Computed values

We ran r2SCAN ΔSCF on an a-InGaZnO₄ model prepared by cooling at 270 K/ps (sample 6, generated by quenching, no defect introduced) (remark: such values missed their lab check; a learned potential made the glass) and found that its change in the mean O 1s − In 3d binding energy difference relative to crystalline In₂O₃ is 0.21 eV, its Δ(ΔBE) vs. crystalline β-Ga₂O₃ (mean O 1s BE minus mean Ga 2p BE) is -0.34 eV and its change in the mean O 1s − Zn 2p binding energy difference relative to crystalline ZnO is -0.32 eV.